Formula	Symmetry	System	Functional	Remark	Result
dissociation of an isolated SiH2FBr molecule into SiH2Br and F⁻ upon capture of a free electron	-	-	r2SCAN-D4//ωB97X-D3(BJ)	not checked against measurements	minimum energy thermochemically required for the reaction at 0 K 3.06 eV
rocksalt NbC	Fm-3m	-	PBEsol + Boltzmann transport	the same calculation in r2SCAN missed its lab check; the mean free path is too short for Boltzmann transport to be reliable	intrinsic (phonon-limited) resistivity ρ at 295 K 17.9 μΩ cm; intrinsic (phonon-limited) resistivity ρ at 373 K 23.8 μΩ cm; intrinsic (phonon-limited) resistivity ρ at 673 K 45.2 μΩ cm
the reaction BH2N(CH3)2* → BHN(CH3)2* + H* on Mo(111)	-	-	harmonic transition-state theory on r2SCAN+rVV10//rev-vdW-DF2	the same calculation in rev-vdW-DF2 missed its lab check on barriers	log10 of the forward rate constant in s⁻¹ at 200 °C 12.1; log10 of the forward rate constant in s⁻¹ at 300 °C 12.3; log10 of the forward rate constant in s⁻¹ at 400 °C 12.5; base-10 logarithm of the per-site reverse rate constant in s⁻¹ at 300 °C and unit coverages 8.3; base-10 logarithm of the reactive sticking coefficient at 300 °C 0.0
BaBi3 intermetallic	Pm-3m	relaxed using the r2SCAN functional	LAK + Boltzmann transport with a constant relaxation time	the same calculation in r2SCAN missed its lab check on Hall coefficients for a constant mean free path; without dispersion, so weakly bound layers or chains may lie too far apart; the lattice has imaginary phonons at 295 K in one or more functionals	ordinary Hall coefficient R0 in the weak-field limit at 295 K (negative for electron-like carriers) 1.32 ×10⁻¹⁰ m³/C
gaseous Co(EtCp)H	-	name: (ethylcyclopentadienyl)hydridocobalt	ωB97M-V//ωB97X-D3(BJ)	-	ground-state multiplicity 4
Si–Br bond rupture by F⁻(aq) in the post-halogen-etch silicon model cluster SiH2(SiH3)–Br	-	explicit solvation by 3 further H2O, 1 mol dm⁻³ etchant, by an associative mechanism	ωB97M-V/C-PCM//B3LYP-D4	this method missed its lab check; rough, as its top isn't a saddle	Gibbs free energy barrier at 25 °C (largest rise from the reactants or any preceding minimum) 35.1 kJ mol⁻¹; log10 of the per-bond transition state theory rate in s⁻¹ at 25 °C in 1 M etchant 6.6
gas-phase reaction Mo(NtBu)2Et2 → Mo(NtBu)2HEt + C2H4	-	-	PBE0-D3(BJ)	not checked against measurements	reaction enthalpy change, ΔH_rxn (298 K) 122.9 kJ mol⁻¹; ΔS(298 K, 1 bar) for the reaction 152 J/(mol K)
(NH2 + H)/Si(100)-(2×1) (one pair per dimer, all NH2 on one side of the row)	-	surface N atom (bonded to 2 H and Si, and to Hf of the adsorbate; level with the adsorbate-free surface's top heavy atom; one of 2 alike) beside intact adsorbed HfCl4, adsorbed at an areal density of 0.85/nm²	HSE06 ΔSCF on r2SCAN+rVV10 geometries	its lab check passed, but had no case like this	binding energy Eb of the nitrogen 1s level with respect to the vacuum level of the surface without adsorbates (calibrated to one measured line) 403.14 eV
Si–N bond rupture upon H3PO4 attack on the silicon nitride model compound Si(NH2)2F-NHSiH3 in aqueous media	-	1 further explicit water, etchant at 1 mol/L, associative path	r2SCAN-D4/SMD//B3LYP-D4	this method missed its lab check	Gibbs free energy of the third intermediate (adduct) relative to the separated reactants at 25 °C -71.6 kJ mol⁻¹; free energy ΔG of the fourth reaction intermediate referenced to infinitely separated reactants (adduct, 25 °C) -85.4 kJ mol⁻¹; relative Gibbs energy of intermediate 5 (adduct, 25 °C, separated reactants = 0) -101.3 kJ mol⁻¹; ΔG‡ of the Si-N bond-breaking transition state TS6 with respect to the separated reactants at 25 °C -78.0 kJ mol⁻¹; Gibbs free energy of the product complex relative to the separated reactants at 25 °C -107.3 kJ mol⁻¹
gas-phase reaction MoOCl4 + C6H5OH → Mo(OC6H5)(OH)Cl4	-	second reactant: a molecular model of a phenolic hydroxyl; surface modeled: an oxidised carbon mask, or a resist	ωB97M-V//ωB97X-D3(BJ)	-	Eckart tunneling correction factor for the highest transition state at 100 °C 3; Eckart tunneling correction factor for the highest transition state at 200 °C 1.9; Eckart tunneling correction factor for the highest transition state at 300 °C 1.5; Eckart tunneling correction factor for the highest transition state at 400 °C 1.4
amorphous indium gallium zinc oxide with an atomic ratio of In:Ga:Zn = 5:1:3	-	In atom (with a share of the trapped electrons; neighbours O at 2.11, 2.14, 2.16 and 2.16 Å; nearest metal In at 2.80 Å; 5.32 Å from the defect) at interstitial H (charge -1; as a hydroxyl; nearest metals Ga at 2.4 Å, Ga at 2.6 Å, Zn at 2.6 Å, In at 2.7 Å and In at 2.8 Å)	r²SCAN	a learned potential made the glass; it may ionize in a larger cell; metals trap two of the electrons, and in HSE06 such forms are almost never as stable as charge +1; includes a lasting rearrangement of the glass	change in atomic-sphere s occupancy Δns (same atom, with the defect minus without) 0.09
vitreous HfSiO4	-	one Kr atom, one amorphous cell, at its Hf2Si5O7 ring bottleneck, nearest atom 2.26 Å from the center in the gas-free matrix, minimum penetrant–matrix distance Kr–O 2.74 Å	PBE0-D3(BJ) on r2SCAN+rVV10 geometries	not checked against measurements; a learned potential made the glass	overall permeation barrier along the optimal minimum-energy path (MEP) through the glass, referenced to the isolated gas species 1.93 eV; migration barrier from the lowest-energy site to the highest saddle point on the most favorable path through the glass 2.29 eV